Computed values

InGaZnO4 in a low-density amorphous state at 5.24 g/cm³, O atom (neighbours Ga at 1.90 Å (which has 4 O), Ga at 1.90 Å (5 O), Zn at 2.03 Å (5 O), Zn at 2.23 Å (4 O); 3.82 Å from the defect) at an O vacancy holding two H (charge 0; as two H on metals; the missing O was bonded to 2 In and 2 Zn; nearest metals In at 1.9 Å, In at 2.2 Å, Zn at 2.3 Å, Zn at 2.3 Å and Ga at 3.4 Å)
functional: r2SCAN
remark: not checked against measurements; a learned potential made the glass; with the core hole its sign may differ
initial-state O 1s binding-energy shift (relative to its element's mean in the defect-free film): 0.35 eV
initial-state O 1s binding-energy shift (relative to the same atom without the defect): -0.35 eV

amorphous Al2O3 with 7.2 OH per nm², reaction PhPO3H2 → C6H6O3P* + H* (by O-H scission; PhPO3H2 = phenylphosphonic acid), 1.11 nm² cell, gas at 10 Pa
functional: transition-state theory on r2SCAN+rVV10
remark: this method missed its lab check on sticking probabilities; a lower path may exist; includes a surface proton's move; one patch of a glass that a learned potential made; other bonds change too; the product can fall back, so it assumes a further step that takes 1 s; the slab has a lower form; with estimated vibrations
log10 of the net rate per site in s⁻¹, ignoring competing reactions (150 °C): -0.7
log10 of the net rate per site in s⁻¹, ignoring competing reactions (250 °C): -0.3
log10 of the net rate per site in s⁻¹, ignoring competing reactions (350 °C): -0.1
log10 of the net rate per site in s⁻¹, ignoring competing reactions (450 °C): 0.1

Ge [#227], knocked-on germanium atom, 144-atom simulation box at 0 K, one trajectory at recoil energy 13.1 eV, 4 bonded Ge neighbours, knock-on along [-1 -0.48 0.9] at 16° to the direction towards one of them, Ge atom 2.4 Å forward along the recoil axis and 0.7 Å off it
functional: r2SCAN molecular dynamics
number of vacant Ge sites left: 1
number of atoms left out of place (interstitial, shifted or on another element's site): 1
number of atoms that took a like atom's site: 1
final distance of the struck atom from its site: 2.0 Å

substitutional In on the N site (In_N) in freestanding monolayer h-BN
functional: rev-vdW-DF2
remark: such values missed their lab check
transition level above valence band (+1/0): 0.94 eV
transition level relative to the vacuum level (+1/0): -5.03 eV
transition level above valence band (0/-1): 4.01 eV
transition level relative to the vacuum level (0/-1): -1.96 eV

interstitial H near the Si0.75Ge0.25/Si(001) interface, with the Si0.75Ge0.25 pseudomorphic, 4.1 Å into the Si from interface 1, bonded to 2 Si at charge +1, bonded to 1 Si at charge -1, Fermi level at the VBM of Si0.75Ge0.25, against H2 molecules
functional: HSE06
remark: one site in one model; its depth differs with its charge; not checked against measurements
formation energy (charge +1): 1.13 eV

gas-phase EI fragmentation pathway TeH(SH) + e⁻ → [TeH]⁺ + SH + 2e⁻
functional: PBE0-D3(BJ)//ωB97X-D3(BJ)
remark: not checked against measurements
thermochemical threshold energy at 0 K: 11.22 eV

short-circuited capacitor of tetragonal P4mm BaTiO3(001) with Ru-terminated RuAl(001) electrodes, 16 cation planes thick, ending in TiO2 below and BaO above, CsCl-type RuAl strained to fit the film, abrupt single-domain model, polarized away from the top interface, planes counted from the interface that the polarization points away from
functional: r2SCAN+rVV10
remark: not checked against measurements; the electrode is strained by up to 5.9%
density of states at the Fermi level in cation plane 7: 0.00068 per eV per cation
density of states at the Fermi level in cation plane 8: 0.047 per eV per cation
density of states at the Fermi level in cation plane 9: 0.00058 per eV per cation
density of states at the Fermi level in cation plane 10: 0.041 per eV per cation
density of states at the Fermi level in cation plane 11: 0.00056 per eV per cation
density of states at the Fermi level in cation plane 12: 0.044 per eV per cation

amorphous In-Ga-O with In:Ga = 2:1, O atom (bonded to 1 In and 2 Ga at 1.83 to 2.19 Å), melt-quench model no. 1, without defects
functional: HSE06 on r2SCAN geometries
remark: such values missed their lab check; a learned potential made the glass
quadrupole coupling C_Q of ¹⁷O: 6.87 MHz

monoclinic HfO2 [P21/c], C on O's site next to Si on Hf's site, charge +3, spin 1/2, on the O site with 3 Hf at a mean 2.08 Å, about C1 symmetry, nucleus: Si with 4 O at 1.71 to 1.83 Å and 1 C at 1.84 Å, part of the defect, 1.84 Å from the atom with the most spin
functional: HSE06
net spin on the atom (in its Voronoi cell): 0.025 electrons
net s spin on the atom (in its PAW sphere): 0.006 electrons
net p spin on the atom (in its PAW sphere): 0.009 electrons
net d spin on the atom (in its PAW sphere): 0.007 electrons

pristine Co(0001), reaction MoO2Br2 → MoO2Br* + Br*, 0.84 nm² surface unit cell, gas-phase pressure of 10 Pa
functional: transition-state theory on optB88-vdW//r2SCAN+rVV10
remark: r2SCAN+rVV10 missed its lab check on sticking probabilities
log10 of the reverse rate constant in s⁻¹ (250 °C): 10.3

isolated neutral He–Be atom pair, pair energy minus the sum of the isolated-atom energies, lowest state found
functional: scalar-relativistic MP2
remark: not checked against measurements
interaction energy (1.2 Å apart): 2.654 eV
interaction energy (1.3 Å apart): 2.172 eV
interaction energy (1.4 Å apart): 1.813 eV
interaction energy (1.5 Å apart): 1.522 eV
interaction energy (1.6 Å apart): 1.272 eV
interaction energy (1.8 Å apart): 0.866 eV

O at a subsurface interstitial site of Si-terminated Mo3Si(110), 1.5 O/nm², most stable site at a depth of 2.15–4.3 Å
functional: RPBE on rescaled rev-vdW-DF2 geometries
remark: the same calculation in rev-vdW-DF2 missed its lab check on pure metals
absorption energy (O taken from gaseous H2O minus H2, negative if exothermic): 2.90 eV
energy relative to O on the surface: 3.19 eV

beta-Si3N4 [#176], Ir_i, net spin moment: 0 μB for charge -1, 1 μB for charge -2
functional: HISS
remark: one charge is never the lowest (negative U); such values missed their lab check
vertical photoionization energy (electron release from charge -2): 2.52 eV
vertical emission energy if radiative (hole capture at charge -2): 4.10 eV

Pca2₁ Hf0.5Zr0.5O2 with 3.12% Mg on cation sites, compensated by vacancies on 1.56% of O sites, film orientation (111), -3% biaxial strain, Zr16Hf15MgO63 simulation cell, one quasi-random structure
functional: LDA
remark: not checked against measurements
calculated band gap (counting any defect levels): 3.68 eV

the reaction C2H4* + O* → CH2CH* + OH* on Ru(10-11)
functional: rev-vdW-DF2
C-H distance in the transition state (breaking bond): 1.44 Å
H-O distance in the transition state (forming bond): 1.29 Å
magnitude of the transition state's imaginary frequency (rigid slab): 1548 cm-1
net Bader charge on the adsorbate in the transition state: -1.06 e
zero-point correction to the forward barrier: -0.14 eV

sublimation 1/2 Mg2(iPr-amd)4(s) → MgC16H34N4(g), molecular crystal in the C2/c structure, primitive cell of 2 formula units
functional: r2SCAN-D4//rev-vdW-DF2
remark: the same calculation in rev-vdW-DF2 missed its lab check on differences between like compounds
static sublimation energy (no vibrations): 129.3 kJ/mol
sublimation enthalpy at 298 K (estimated as the static energy minus 2RT): 124.3 kJ/mol